compound; system; theory; remark; Cl–Ga bond length [angstrom]; height h above the top non-H atom of the adsorbate-free slab [angstrom]
clean Rh(111); "Cl atom (in ClGa; bonded to Ga) of reacted GaCl3 (split into ClGa (on Rh) and 2 × Cl (on Rh)), 1.01 nm⁻² coverage"; r²SCAN+rVV10; other products may be lower; 2.12; 4.0